Calculated properties

r²SCAN run on MoCrIr₂ (space group P4/mmm) finished: energy of formation = -0.3 eV per atom
r2SCAN shifted to the HSE06 gap run on Pb₂Pd(SeO₃)₂Cl₂ (space group P2₁/c) finished: onset of direct absorption at 1 per μm = 3.27 eV, computed onset above band gap = 0.25 eV, onset of direct absorption at 10 per μm = 3.63 eV, direct absorption at 589 nm = 0.00 per μm, efficiency of an ideal solar cell 0.5 μm thick by direct absorption = 2.2 %
r2SCAN+U run on LiTl₂MoF₆ (space group Fm-3m) finished: nearest neighbours (Mo–F) = 2.07 Å, nearest neighbours (Li–F) = 2.11 Å, nearest neighbours (Tl–F) = 2.96 Å
r²SCAN run on TaRu₂Pt (space group P4/mmm) finished: states at the Fermi level = 0.70 per eV per atom
r²SCAN run on Ag2Au5Zn4 (space group P-1) finished: nearest neighbours (Au–Zn) = 2.61 Å, nearest neighbours (Zn–Zn) = 2.62 Å, nearest neighbours (Ag–Zn) = 2.69 Å
r2SCAN+rVV10 run on TiBi (space group P4/nmm) finished: states at the Fermi level per eV per atom of its element (Ti 3d) = 0.94, states at the Fermi level per eV per atom of its element (Bi 6s) = 0.027, states at the Fermi level per eV per atom of its element (Bi 6p) = 0.33
r2SCAN+rVV10 run on CsH (space group Cmcm) finished: mean Bader charge (Cs) = 0.75 e, mean Bader charge (H) = -0.75 e
r²SCAN run on CaLaMg₁₀ (space group Pmmm) finished: elastic constant (C11) = 82.0 GPa, elastic constant (C12) = 17.2 GPa, elastic constant (C13) = 14.7 GPa, elastic constant (C22) = 66.3 GPa, elastic constant (C23) = 21.1 GPa, elastic constant (C33) = 69.0 GPa
r²SCAN run on ZrCu₂P₂ (space group P-3m1) finished: elastic constant (C11) = 253 GPa, elastic constant (C12) = 83.7 GPa, elastic constant (C13) = 82.6 GPa, elastic constant (C33) = 237 GPa, elastic constant (C44) = 51.9 GPa, elastic constant (C14) = 16.2 GPa
r2SCAN+U shifted to the HSE06 gap run on spinel CdMn₂O₄ finished: refractive index at long wavelengths = 2.13, electronic permittivity = 4.53, refractive index at 589 nm = 2.22, birefringence at long wavelengths = 0.246, birefringence at 589 nm = 0.255, Abbe number = 15
r2SCAN+rVV10 run on PbMg3Cl8 (space group R-3m) finished: mean electron mass = 0.85 electron masses
r²SCAN run on Ag₇Sb (space group Fm-3m) finished: reflectance (450 nm) = 69 %, reflectance (550 nm) = 77 %, reflectance (633 nm) = 82 %, reflectance (650 nm) = 82 %
r²SCAN run on Zn₂Ga₃ (space group P-3m1) finished: width of hyperbolic range = 0.00 eV, mean interband ε2 from 800 to 2500 nm = 56
r2SCAN+U run on Ca₂CrNb₂O₈ (space group P-1) finished: nearest neighbours (Nb–O) = 1.83 Å, nearest neighbours (Cr–O) = 2.00 Å, nearest neighbours (Ca–O) = 2.23 Å
r²SCAN run on La2Cu5Au5 (space group Pmmm) finished: colour CIELAB (L*) = 76, colour CIELAB (a*) = 1, colour CIELAB (b*) = 3, colour CIELAB (C*) = 4
r²SCAN run on SrSc₄In₅ (space group P4/mmm) finished: nearest neighbours (Sc–In) = 3.08 Å, nearest neighbours (Sr–In) = 3.47 Å